Calculated properties

Compound; Space group; System; Theory; Remark; Result
cubic Rh; #225; atomic N_ads on the (111) face, (332) vicinal, no reconstruction, step B (close-packed, triangular microfacet), 12.3 Å terraces, 1 N/8.0 Å of step; RPBE on rescaled PBEsol geometries; "the same calculation in r2SCAN+rVV10 missed its lab check; a single point with large forces left, so relaxing it would change the energy"; "energy gain on moving from the preferred terrace site to the preferred step site (positive if more stable at the step) -0.06 eV; change in step line energy upon N segregation from the terrace to the step edge 7 meV/Å; base-10 logarithm of the occupation of the most favourable step site relative to the most favourable terrace site (dilute Boltzmann approximation, 25 °C) -1.0; base-10 logarithm of the occupation of the most favourable step site relative to the most favourable terrace site (dilute Boltzmann approximation, 200 °C) -0.6; base-10 logarithm of the occupation of the most favourable step site relative to the most favourable terrace site (dilute Boltzmann approximation, 400 °C) -0.4"
cubic Ir; #225; atomic Cl_ads on the (111) face, (332) vicinal, no reconstruction, step B (close-packed, triangular microfacet), 12.5 Å terraces, 1 Cl/8.1 Å of step; RPBE on rescaled PBEsol geometries; the same calculation in r2SCAN+rVV10 missed its lab check; "energy gain on moving from the preferred terrace site to the preferred step site (positive if more stable at the step) 0.65 eV; change in step line energy upon Cl segregation from the terrace to the step edge -78 meV/Å; base-10 logarithm of the occupation of the most favourable step site relative to the most favourable terrace site (dilute Boltzmann approximation, 25 °C) 10.9; base-10 logarithm of the occupation of the most favourable step site relative to the most favourable terrace site (dilute Boltzmann approximation, 200 °C) 6.9; base-10 logarithm of the occupation of the most favourable step site relative to the most favourable terrace site (dilute Boltzmann approximation, 400 °C) 4.8"